Computed values

Calculations on Ag on Si's site in beta-Si3N4 (space group P63/m) (net spin 2 μB at charge -1 and 1 μB at charge -2) with HSE06 (remark: from an extrapolated curve; such barriers missed their lab check, and real ones can be far lower) yield a classical capture barrier from the configuration-coordinate curves (hole capture at charge -2) of 0.96 eV.

Calculations on one Ta atom on suspended single-layer 1T-ZrS2 with a closest-spaced pair of V_S, one per face with HSE06+rVV10 on r²SCAN+rVV10 geometries (remark: not checked against measurements; the empty opening is metastable; a trap on the path costs more to leave) yield a barrier to pass through the sheet from where it lands of 1.23 eV.

Calculations on gaseous ScH (name: scandium monohydride) with r²SCAN-D4//ωB97X-D3(BJ) (remark: not checked against measurements; a ground state's spin is unsure; not a one-electron transition, so may not be a spectrum's first strong band) yield a vertical ionization energy of 6.34 eV.

Calculations on ligand exchange between [SiO2(OH)2]²⁻ and C2H4O2 in water (yielding [SiO2(C2H3O2)(OH)]²⁻ + H2O) (ligand, in any protonation state: acetate) with r²SCAN-D4/SMD//B3LYP-D4 with 12 explicit outer waters (remark: not checked against measurements, and ωB97M-V/SMD's mean absolute error on binding constants is 1.8 log units) yield a log10 of the equilibrium constant at 25 °C of -1.3.

With r²SCAN + T-matrix and Boltzmann transport, we obtain for iron incorporated on the indium sublattice in InP (charge -1, 4 unpaired electrons, no free-carrier scattering, 1e20 defects/cm³) (remark: this method missed its lab check on dopants that give free carriers; the defect's scattering is probably a little low; leaves out scattering by the defect's spin or reorientation) a mean phonon-defect scattering rate from the force-constant change alone (0.5 THz) of 0.016 ns⁻¹, a mean phonon-defect scattering rate from the force-constant change alone (1 THz) of 0.35 ns⁻¹, a mean phonon-defect scattering rate from the force-constant change alone (1.5 THz) of 2.4 ns⁻¹, a mean phonon-defect scattering rate from the force-constant change alone (2 THz) of 14 ns⁻¹ and a mean phonon-defect scattering rate from the force-constant change alone (3 THz) of 12 ns⁻¹.

With RPBE, we obtain for a single Cu adatom on Co(0001) with Zr in a quarter of its top layer (remark: the added element's arrangement is assumed) a distance to the nearest Co atom (at its lowest site) of 2.46 Å, a height above the clean surface's outermost atom (at its lowest site) of 1.29 Å, a Bader charge (at its lowest site) of -0.35 e and a magnitude of its Hirshfeld spin moment (at its lowest site) of 0.01 μB.

Calculations on a Si dangling bond bonded to three C atoms near the interface between nitrided SiO2 and the polar faces of 4H-SiC (0.7 Å into the 4H-SiC from interface 1, the Si face, (0001), of 4H-SiC against nitrided SiO2) with r2SCAN (remark: one site in one model; the same calculation in HSE06 failed its lab check) yield a transition level above valence band of 4H-SiC (+1/0) of 1.07 eV and a transition level above valence band of 4H-SiC (0/-1) of 2.44 eV.

With RPBE on rescaled rev-vdW-DF2 geometries, we obtain for substitutional H at the Mo site 5.0 Å below the Si-terminated (112) surface of tetragonal MoSi2 (H sits at the side of the vacancy, whose formation is included) (remark: the same calculation in rev-vdW-DF2 missed its lab check on pure metals) a substitution energy (H taken from gaseous ½ H2, Mo returned to solid Mo) of 3.95 eV.

With rev-vdW-DF2//r²SCAN+rVV10, we obtain for the removal of one surface atom as SiF(g) on originally adsorbate-free Si(100) with buckled dimer rows in p(2×2) order, with 1.7 F nm⁻² added by adsorption (1.18 nm² cell) (remark: not checked against measurements; an upper bound) a removal energy (at the easiest site found, with any ligands taken from the surface) of 5.38 eV.

With transition-state theory on optB88-vdW//r²SCAN+rVV10, we obtain for the reaction Mo(C6H6)2 → C12H11Mo* + H* (by C-H scission) at a full inhibitor layer of acetic acid (bound by AcOH → C2H3O* + O* + ½ H2; 3.9 per nm²) on bare Mo(110) (1.54 nm² cell, gas at 10 Pa) (remark: not checked against measurements; a structure isn't fully relaxed; the top may be a constrained point on the way into the layer; with estimated vibrations) a log10 of the reaction probability per collision (250 °C) of -14.6.

With LAK on r²SCAN geometries, we obtain for an O atom (bonded to 1 In, 2 Ga and 1 Zn; to 1 In, 1 Ga and 1 Zn without the defect; 2.71 Å from the defect) at an O vacancy holding two H (charge 0; as two H on metals; the missing O was bonded to 1 In, 1 Ga and 2 Zn; nearest metals Ga at 1.9 Å, Zn at 2.1 Å, Zn at 3.1 Å, In at 3.3 Å and In at 3.4 Å) in amorphous InGaZnO4 quenched at 270 K/ps (remark: such values missed their lab check; a learned potential made the glass; includes a lasting rearrangement of the glass) a quadrupole coupling C_Q of ¹⁷O of 2.93 MHz.

With LDA, we obtain for wurtzite GaN with 50% Sc on the cation sublattice, the Sc atoms filling neighboring basal planes in turn (stress-free, Ga24Sc24N48 cell) (remark: not checked against measurements) an electromechanical coupling kt² of 5.7 %.

With r2SCAN, we obtain for Ti on Hf's site in a stack of amorphous HfO2 between TiN(001) electrodes (2.1 Å from the electrode's outer plane at interface 1, at a site bonded to 1 N + 5 O, 8.6×10¹³ per cm²) (remark: one site in one model; only its sign was checked against measurements) a shift of the electron barrier (positive if the effective work function rises) of 0.14 eV.

With r²SCAN on rescaled PBEsol geometries, we obtain for a free-standing 0.45 nm diameter [100] nanowire of CoAl (space group Pm-3m) (4 atoms per repeat, as Al2Co2, 300 K, current along the wire) (remark: not checked against measurements) a ballistic conductance (Fermi level shifted by -0.2 eV) of 2.20 G₀, a ballistic conductance (Fermi level shifted by -0.1 eV) of 2.47 G₀, a ballistic conductance (Fermi level shifted by +0.1 eV) of 2.06 G₀ and a ballistic conductance (Fermi level shifted by +0.2 eV) of 2.02 G₀.

With r²SCAN+rVV10, we obtain for EtOH adsorbed on bare monoclinic HfO2(001) (coverage 0.95 per nm², reacted: split into C2H5O (on Hf) and H (on O), 1 O-H bond opened) (remark: the surface is metastable, as it has a lower form; other products may be lower) a reactive adsorption energy from the gas (negative if exothermic) of -2.78 eV.

With r²SCAN+rVV10, we obtain for the reaction Ru(dmpd)2 → C14H21Ru* + H* (by C-H scission; Ru(dmpd)2 = bis(2,4-dimethylpentadienyl)ruthenium) at a full inhibitor layer of acetylacetone (enol) (bound by Hacac → C5H7O2* + ½ H2; 2.5 per nm²), less one molecule per cell, on Ru(0001) (clean surface) (1.57 nm² cell) a reacting C-H distance at the transition state of 1.52 Å, a reacting H-Ru distance at the transition state of 1.65 Å and a reacting C-Ru distance at the transition state of 2.09 Å.